Calculated properties

compound & symmetry & system & theory & result \\
\hline
Sr2Zr2N5 & P4/mmm & - & DFT-PBEsol & C33 152.3 GPa; C44 48.94 GPa; Voigt-Reuss-Hill Poisson ratio ν_VRH 0.350; speed of sound (longitudinal, polycrystalline) 5.862 km/s; transverse sound velocity vt of the polycrystalline aggregate 2.813 km/s; θD from the mean sound velocity 373.4 K \\
Al2SnNi4Y & R-3m, rhombohedral & in the YNi4GaAl2 lattice & DFT-r2SCAN & C33 142.7 GPa; C44 60.78 GPa; Voigt-Reuss-Hill Poisson ratio ν_VRH 0.338; speed of sound (longitudinal, polycrystalline) 5.507 km/s; transverse sound velocity vt of the polycrystalline aggregate 2.727 km/s; θD from the mean sound velocity 375.2 K \\
BiGaSO6 & P312 & - & DFT-PBEsol & C33 221.0 GPa; C44 77.44 GPa; Voigt-Reuss-Hill Poisson ratio ν_VRH 0.310; speed of sound (longitudinal, polycrystalline) 6.258 km/s; transverse sound velocity vt of the polycrystalline aggregate 3.284 km/s; θD from the mean sound velocity 487.7 K \\
Zn2Os2LaC & P4/mmm, tetragonal & - & DFT-PBEsol & C33 253.4 GPa; C44 83.27 GPa; Voigt-Reuss-Hill Poisson ratio ν_VRH 0.262; speed of sound (longitudinal, polycrystalline) 5.213 km/s; transverse sound velocity vt of the polycrystalline aggregate 2.960 km/s; θD from the mean sound velocity 392.2 K \\
Yb2O2Te & P-3m1, trigonal & at a pressure of 3 GPa & DFT-PBEsol & C33 237.0 GPa; C44 85.20 GPa; Voigt-Reuss-Hill Poisson ratio ν_VRH 0.265; speed of sound (longitudinal, polycrystalline) 4.784 km/s; transverse sound velocity vt of the polycrystalline aggregate 2.706 km/s; θD from the mean sound velocity 348.5 K \\
Ag2Pd5Se & I4mm, tetragonal & - & DFT-r2SCAN & C33 213.2 GPa; C44 27.88 GPa; Voigt-Reuss-Hill Poisson ratio ν_VRH 0.405 \\
YbKSe2 & P6_3/mmc, hexagonal & - & DFT-r2SCAN & C33 73.40 GPa; C44 24.24 GPa; Voigt-Reuss-Hill Poisson ratio ν_VRH 0.237; speed of sound (longitudinal, polycrystalline) 3.771 km/s; transverse sound velocity vt of the polycrystalline aggregate 2.214 km/s; θD from the mean sound velocity 240.5 K \\
BiPbRb & P6_3mc, hexagonal & - & DFT-PBEsol & C33 25.43 GPa; C44 11.52 GPa; Voigt-Reuss-Hill Poisson ratio ν_VRH 0.281; speed of sound (longitudinal, polycrystalline) 2.172 km/s; transverse sound velocity vt of the polycrystalline aggregate 1.198 km/s; θD from the mean sound velocity 115.0 K \\
Al4CoRu2 & R-3m, rhombohedral & - & DFT-r2SCAN & C33 285.2 GPa; C44 53.92 GPa; Voigt-Reuss-Hill Poisson ratio ν_VRH 0.321; speed of sound (longitudinal, polycrystalline) 6.475 km/s; transverse sound velocity vt of the polycrystalline aggregate 3.328 km/s; θD from the mean sound velocity 459.1 K \\
Au4MnNb5 & P4/mmm, tetragonal & - & DFT-PBEsol & C33 269.0 GPa; C44 61.59 GPa; Voigt-Reuss-Hill Poisson ratio ν_VRH 0.382; speed of sound (longitudinal, polycrystalline) 4.503 km/s; transverse sound velocity vt of the polycrystalline aggregate 1.968 km/s; θD from the mean sound velocity 260.3 K \\
Cd5MgSe2Te4 & P3m1, trigonal & - & DFT-PBEsol & C33 72.08 GPa; C44 11.32 GPa; Voigt-Reuss-Hill Poisson ratio ν_VRH 0.359; speed of sound (longitudinal, polycrystalline) 3.362 km/s; transverse sound velocity vt of the polycrystalline aggregate 1.575 km/s; θD from the mean sound velocity 166.8 K \\
InAg2Sc3 & P4/mmm, tetragonal & - & DFT-r2SCAN & C33 105.8 GPa; C44 55.34 GPa; Voigt-Reuss-Hill Poisson ratio ν_VRH 0.307; speed of sound (longitudinal, polycrystalline) 4.631 km/s; transverse sound velocity vt of the polycrystalline aggregate 2.444 km/s; θD from the mean sound velocity 295.7 K \\
Cs2ScBr5 & P4/mmm & - & DFT-HSE06 & C33 39.15 GPa; C44 3.70 GPa; Voigt-Reuss-Hill Poisson ratio ν_VRH 0.271; speed of sound (longitudinal, polycrystalline) 2.130 km/s; transverse sound velocity vt of the polycrystalline aggregate 1.194 km/s; θD from the mean sound velocity 113.7 K \\
Ag2MgSiSe4 & I-42m, tetragonal & - & DFT-PBEsol & C33 70.29 GPa; C44 19.72 GPa; Voigt-Reuss-Hill Poisson ratio ν_VRH 0.381; speed of sound (longitudinal, polycrystalline) 3.942 km/s; transverse sound velocity vt of the polycrystalline aggregate 1.726 km/s; θD from the mean sound velocity 199.5 K \\
Sn4CuInNi2 & P-3m1, trigonal & in the Ni2PdCuSn4 lattice & DFT-r2SCAN & C33 184.3 GPa; C44 62.68 GPa; Voigt-Reuss-Hill Poisson ratio ν_VRH 0.336; speed of sound (longitudinal, polycrystalline) 4.747 km/s; transverse sound velocity vt of the polycrystalline aggregate 2.360 km/s; θD from the mean sound velocity 300.2 K \\
Al3Ir3Si & R-3m, rhombohedral & - & HISS & C33 376.6 GPa; C44 87.17 GPa; Voigt-Reuss-Hill Poisson ratio ν_VRH 0.316; speed of sound (longitudinal, polycrystalline) 5.627 km/s; transverse sound velocity vt of the polycrystalline aggregate 2.922 km/s; θD from the mean sound velocity 400.4 K \\
Cd2Pt2Mg3 & R-3m, rhombohedral & in the Mg3Pt2In2 lattice & DFT-PBEsol & C33 106.0 GPa; C44 19.28 GPa; Voigt-Reuss-Hill Poisson ratio ν_VRH 0.399; speed of sound (longitudinal, polycrystalline) 3.587 km/s; transverse sound velocity vt of the polycrystalline aggregate 1.468 km/s; θD from the mean sound velocity 185.6 K \\
Cd4SrGe3 & P4/mmm, tetragonal & - & DFT-PBEsol & C33 73.63 GPa; C44 27.58 GPa; Voigt-Reuss-Hill Poisson ratio ν_VRH 0.358; speed of sound (longitudinal, polycrystalline) 3.385 km/s; transverse sound velocity vt of the polycrystalline aggregate 1.592 km/s; θD from the mean sound velocity 187.4 K \\
Li2MnSiTe4 & I-42m, tetragonal & in the MgLi2SiTe4 lattice & DFT-PBEsol & C33 31.89 GPa; C44 9.65 GPa; largest local magnetic moment (spin contribution) 4.077 μB; Voigt-Reuss-Hill Poisson ratio ν_VRH 0.329; speed of sound (longitudinal, polycrystalline) 3.089 km/s; transverse sound velocity vt of the polycrystalline aggregate 1.559 km/s \\
Cd5Zn2Se3Te4 & R3m & - & DFT-PBEsol & C33 81.42 GPa; C44 14.32 GPa; Voigt-Reuss-Hill Poisson ratio ν_VRH 0.343; speed of sound (longitudinal, polycrystalline) 3.501 km/s; transverse sound velocity vt of the polycrystalline aggregate 1.711 km/s; θD from the mean sound velocity 184.6 K \\
ordered Ba0.5Ca0.5O & P4/mmm, tetragonal & - & HISS & C33 170.6 GPa; C44 51.14 GPa; Voigt-Reuss-Hill Poisson ratio ν_VRH 0.265; speed of sound (longitudinal, polycrystalline) 5.779 km/s; transverse sound velocity vt of the polycrystalline aggregate 3.266 km/s; θD from the mean sound velocity 413.9 K \\
CdZn4S2Se3 & I-4m2 & - & PBEsol+D3(BJ) & C33 99.93 GPa; C44 34.36 GPa; Voigt-Reuss-Hill Poisson ratio ν_VRH 0.341; speed of sound (longitudinal, polycrystalline) 4.618 km/s; transverse sound velocity vt of the polycrystalline aggregate 2.269 km/s; θD from the mean sound velocity 270.5 K \\
Si2Te3 & P-31m & - & rev-vdW-DF2 & C33 35.41 GPa; C44 8.20 GPa; Voigt-Reuss-Hill Poisson ratio ν_VRH 0.309 \\
Y2OS2 & P4/nmm & on the lattice of Bi2OS2 & r2SCAN+D3(BJ) & C33 112.2 GPa; C44 7.44 GPa; Voigt-Reuss-Hill Poisson ratio ν_VRH 0.330 \\
Hf2TiGe2 & P4/mbm & - & DFT-PBEsol & C33 223.6 GPa; C44 120.7 GPa; Voigt-Reuss-Hill Poisson ratio ν_VRH 0.233; speed of sound (longitudinal, polycrystalline) 5.103 km/s; transverse sound velocity vt of the polycrystalline aggregate 3.009 km/s; θD from the mean sound velocity 382.1 K \\
SbNi2GaO6 & R3, rhombohedral & - & DFT-PBEsol & C33 269.8 GPa; C44 86.66 GPa; largest local magnetic moment (spin contribution) 1.430 μB; Voigt-Reuss-Hill Poisson ratio ν_VRH 0.316; speed of sound (longitudinal, polycrystalline) 6.813 km/s; transverse sound velocity vt of the polycrystalline aggregate 3.531 km/s \\
GaBiCl6 & R-3, rhombohedral & - & DFT-HSE06 & C33 55.54 GPa; C44 26.18 GPa; Voigt-Reuss-Hill Poisson ratio ν_VRH 0.210; speed of sound (longitudinal, polycrystalline) 3.431 km/s; transverse sound velocity vt of the polycrystalline aggregate 2.079 km/s; θD from the mean sound velocity 232.3 K \\
CdZn3Se4 & I-42m & - & DFT-PBEsol & C33 81.02 GPa; C44 34.04 GPa; Voigt-Reuss-Hill Poisson ratio ν_VRH 0.325; speed of sound (longitudinal, polycrystalline) 4.160 km/s; transverse sound velocity vt of the polycrystalline aggregate 2.117 km/s; θD from the mean sound velocity 245.7 K \\
TaKO2 & P6_3/mmc, hexagonal & - & DFT-PBEsol & C33 298.9 GPa; C44 76.63 GPa; Voigt-Reuss-Hill Poisson ratio ν_VRH 0.236; speed of sound (longitudinal, polycrystalline) 5.932 km/s; transverse sound velocity vt of the polycrystalline aggregate 3.486 km/s; θD from the mean sound velocity 496.9 K \\
AlNb4GeC2 & P-6m2, hexagonal & - & HSEsol & C33 321.6 GPa; C44 177.4 GPa; Voigt-Reuss-Hill Poisson ratio ν_VRH 0.251; speed of sound (longitudinal, polycrystalline) 7.164 km/s; transverse sound velocity vt of the polycrystalline aggregate 4.132 km/s; θD from the mean sound velocity 566.3 K \\
Zn4Ag5Ta & P4/mmm, tetragonal & - & DFT-r2SCAN & C33 124.5 GPa; C44 66.69 GPa; Voigt-Reuss-Hill Poisson ratio ν_VRH 0.362; speed of sound (longitudinal, polycrystalline) 3.994 km/s; transverse sound velocity vt of the polycrystalline aggregate 1.857 km/s; θD from the mean sound velocity 247.6 K \\
Pd2AgCu3 & I4/mmm & - & DFT-r2SCAN & C33 176.2 GPa; C44 95.65 GPa; Voigt-Reuss-Hill Poisson ratio ν_VRH 0.375; speed of sound (longitudinal, polycrystalline) 4.523 km/s; transverse sound velocity vt of the polycrystalline aggregate 2.020 km/s; θD from the mean sound velocity 284.6 K \\